Calculated properties

When NiAl2 in I4/mmm is calculated with DFT-LDA, the N(E) within ~0.2 eV of EF is 0.265 states/eV per atom and the average Fermi velocity is 7.991 10⁵ m/s.

When ZrTiO4 in C2/m (-0.75% biaxial strain in the (010) plane) is calculated with PET-OMat-S (machine-learned potential), the average volume per atom is 13.5 Å^3/atom.

We ran DFT (PBE) on Ga8PAs7 in Cm (under +1.8% shear between [001] and [010]) (remark: doubtful: the gap is so narrow that the bands may be inverted) and found that its conduction-band effective mass is 0.02 m_0.

We ran PET-OMAD-S (machine-learned potential) on TaSiC2 in P3m1 and found that its elastic stiffness coefficient c44 is 52.17 GPa, its VRH Poisson's ratio is 0.315, its longitudinal sound speed in the polycrystalline material is 6.421 km s⁻¹, its polycrystalline transverse sound velocity is 3.335 km s⁻¹ and its ΘD (elastic) is 483.0 K.